Calculated properties

- Ag on Cu's site in amorphous Cu50Zr50, mean over sites: PBEsol on r2SCAN geometries (remark: the same calculation in r2SCAN missed its lab check; a learned potential made the glass; only 1 site gave a value; sites were chosen for an easy hop of the host's atom) vacancy-hop activation energy relative to Cu self-diffusion (migration barrier difference minus binding energy) -0.22 eV
- Mo on Cu's site in amorphous Cu50Ta50, mean over sites: RPBE on r2SCAN geometries (remark: the same calculation in r2SCAN missed its lab check; a learned potential made the glass; only 1 site gave a value; sites were chosen for an easy hop of the host's atom) vacancy-hop activation energy relative to Cu self-diffusion (migration barrier difference minus binding energy) 0.10 eV